{"formula": "BaSr2CaO4", "sg": "Cmmm", "case": "-2.4% biaxial strain in the (001) plane", "xc": "DFT-LDA", "energy relative to the unstrained structure [meV/atom]": 12.40, "⟨σ_∥⟩ (tension positive) [GPa]": -5.158}
{"formula": "β-SnTe", "case": "(111) plane strained biaxially by -1%", "xc": "N12", "energy relative to the unstrained structure [meV/atom]": 1.404, "⟨σ_∥⟩ (tension positive) [GPa]": -0.666}
{"formula": "BeSe", "sg": "P42/mnm", "case": "uniaxially strained by -2% along [001]", "xc": "r2SCAN meta-GGA", "energy relative to the unstrained structure [meV/atom]": 3.354, "σ (uniaxial, tension positive) [GPa]": -2.972}
{"formula": "tetragonal scheelite VBiO4", "case": "(001) plane strained biaxially by -2%", "xc": "DFT (PBEsol)", "energy relative to the unstrained structure [meV/atom]": 7.291, "⟨σ_∥⟩ (tension positive) [GPa]": -4.729}
{"formula": "γ-InSe", "case": "shear strain of +4.5% between the [1-100] and [0001] directions", "xc": "r2SCAN+D3(BJ)", "energy relative to the unstrained structure [meV/atom]": 1.992, "shear stress σ_s [GPa]": 0.506}
{"formula": "GaAl4N2P3", "sg": "I-4m2", "case": "+1.6% biaxial strain in the (001) plane", "xc": "r2SCAN meta-GGA", "energy relative to the unstrained structure [meV/atom]": 4.329, "⟨σ_∥⟩ (tension positive) [GPa]": 2.721}
{"formula": "hexagonal LiO", "sg": "P63/mmc", "case": "+2% biaxial strain in the (11-20) plane", "xc": "BEEF-vdW", "energy relative to the unstrained structure [meV/atom]": 2.768, "⟨σ_∥⟩ (tension positive) [GPa]": 3.067}
{"formula": "β-WO3", "sg": "Pbcn", "case": "+1% axial strain along [100] at fixed cross-section", "xc": "DFT (PBEsol)", "energy relative to the unstrained structure [meV/atom]": 0.289, "σ (uniaxial, tension positive) [GPa]": 0.673}
{"formula": "NbTaSnO6", "sg": "Cm", "case": "+1% (001) biaxial strain, out-of-plane dimension fixed", "xc": "DFT (PBEsol)", "energy relative to the unstrained structure [meV/atom]": 2.319, "⟨σ_∥⟩ (tension positive) [GPa]": 2.527}
{"formula": "KCuCl2", "sg": "R-3m", "case": "+2% biaxial strain in the (0001) plane, other dimensions held", "xc": "DFT (PBEsol)", "energy relative to the unstrained structure [meV/atom]": 1.151, "⟨σ_∥⟩ (tension positive) [GPa]": 0.347}
{"formula": "Zn4SnSe5", "sg": "Imm2", "case": "+1% (001) biaxial strain, out-of-plane dimension fixed", "xc": "r2SCAN meta-GGA", "energy relative to the unstrained structure [meV/atom]": 1.776, "⟨σ_∥⟩ (tension positive) [GPa]": 1.107}
{"formula": "Bi2SrO4", "sg": "R-3m", "case": "uniaxially strained by +1.5% along [11-20]", "xc": "CHGNet 0.3.0+D3(BJ) (machine-learned potential)", "energy relative to the unstrained structure [meV/atom]": 0.310, "σ (uniaxial, tension positive) [GPa]": 0.292}
{"formula": "ZnO", "sg": "F-43m", "case": "(110) plane strained biaxially by +0.8%", "xc": "vdW-DF2", "energy relative to the unstrained structure [meV/atom]": 0.986, "⟨σ_∥⟩ (tension positive) [GPa]": 1.640}
{"formula": "theta-Al2O3", "case": "uniaxially strained by +1.6% along [100]", "xc": "PET-OMAD-S (machine-learned potential)", "energy relative to the unstrained structure [meV/atom]": 1.405, "σ (uniaxial, tension positive) [GPa]": 3.018}
{"formula": "CaC2N2Se2", "sg": "C2/c", "case": "+3.6% uniaxial strain along [010]", "xc": "optPBE-vdW", "energy relative to the unstrained structure [meV/atom]": 2.285, "σ (uniaxial, tension positive) [GPa]": 1.083}
{"formula": "AlB5P5As", "sg": "Pm", "case": "uniaxially strained by +1% along [010]", "xc": "GFN1-xTB (tight binding)", "energy relative to the unstrained structure [meV/atom]": 0.994, "σ (uniaxial, tension positive) [GPa]": 2.356}
{"formula": "Ni5Mn", "sg": "Cmmm", "case": "shear strain of +3.38% between the [100] and [010] directions", "xc": "MEAM (force field)", "energy relative to the unstrained structure [meV/atom]": 4.250, "shear stress σ_s [GPa]": 3.615}
{"formula": "AlAs", "case": "shear strain of +1.2% between the [001] and [110] directions", "xc": "GFN1-xTB (tight binding)", "energy relative to the unstrained structure [meV/atom]": 0.361, "shear stress σ_s [GPa]": 0.453}
{"formula": "2H-YCuO2", "sg": "P63/mmc", "case": "-0.5% biaxial strain in the (0001) plane", "xc": "r2SCAN+rVV10", "energy relative to the unstrained structure [meV/atom]": 0.481, "⟨σ_∥⟩ (tension positive) [GPa]": -1.023}
{"formula": "orthorhombic tridymite (SiO2)", "sg": "C2221", "case": "-2% uniaxial strain along [001]", "xc": "Vashishta (force field)", "energy relative to the unstrained structure [meV/atom]": 0.745, "σ (uniaxial, tension positive) [GPa]": -0.841}
{"formula": "SnCdO3", "sg": "P21/m", "case": "uniaxially strained by -2.25% along [010]", "xc": "DFT (PBEsol)", "energy relative to the unstrained structure [meV/atom]": 4.102, "σ (uniaxial, tension positive) [GPa]": -3.939}
{"formula": "ZnAgPO4", "sg": "I-4", "case": "(001) plane strained biaxially by +0.8%", "xc": "SevenNet-0 (machine-learned potential)", "energy relative to the unstrained structure [meV/atom]": 0.323, "⟨σ_∥⟩ (tension positive) [GPa]": 0.442}
{"formula": "CdInPS", "sg": "R3m", "case": "-2.4% uniaxial strain along [0001]", "xc": "r2SCAN meta-GGA", "energy relative to the unstrained structure [meV/atom]": 4.342, "σ (uniaxial, tension positive) [GPa]": -2.170}
{"formula": "SnCdLi2S4", "sg": "I-42m", "case": "(001) plane strained biaxially by +1.5%", "xc": "DFT (PBEsol)", "energy relative to the unstrained structure [meV/atom]": 1.616, "⟨σ_∥⟩ (tension positive) [GPa]": 0.766}
{"formula": "KCsBrI", "sg": "R3m", "case": "uniaxially strained by +1% along [0001]", "xc": "PET-OMat-S (machine-learned potential)", "energy relative to the unstrained structure [meV/atom]": 0.162, "σ (uniaxial, tension positive) [GPa]": 0.106}
{"formula": "Al2CaO4", "sg": "P21/m", "case": "uniaxially strained by +2.4% along [100]", "xc": "r2SCAN-L", "energy relative to the unstrained structure [meV/atom]": 6.689, "σ (uniaxial, tension positive) [GPa]": 8.986}
{"formula": "fcc Ir", "sg": "Fm-3m", "case": "+1.6% uniaxial strain along [110]", "xc": "MEAM (force field)", "energy relative to the unstrained structure [meV/atom]": 6.199, "σ (uniaxial, tension positive) [GPa]": 8.563}
{"formula": "Ru", "case": "uniaxially strained by -1.5% along [0001]", "xc": "DFT-LDA", "remark": "doubtful", "energy relative to the unstrained structure [meV/atom]": 5.822}
{"formula": "half-Heusler IrTaGe", "case": "(110) plane strained biaxially by -1%", "xc": "SCAN+rVV10", "energy relative to the unstrained structure [meV/atom]": 4.174, "⟨σ_∥⟩ (tension positive) [GPa]": -3.970}
{"formula": "AlIn2ScN4", "sg": "Cmmm", "case": "uniaxially strained by -1% along [001]", "xc": "r2SCAN meta-GGA", "energy relative to the unstrained structure [meV/atom]": 1.274, "σ (uniaxial, tension positive) [GPa]": -3.407}
{"formula": "α-TeO2", "case": "+2.4% axial strain along [100] at fixed cross-section", "xc": "r2SCAN meta-GGA", "energy relative to the unstrained structure [meV/atom]": 1.387, "σ (uniaxial, tension positive) [GPa]": 1.219}
{"formula": "SnCd2O4", "sg": "Pbam", "case": "(100) plane strained biaxially by +2.4%", "xc": "r2SCAN+SOC", "energy relative to the unstrained structure [meV/atom]": 10.65, "⟨σ_∥⟩ (tension positive) [GPa]": 5.398}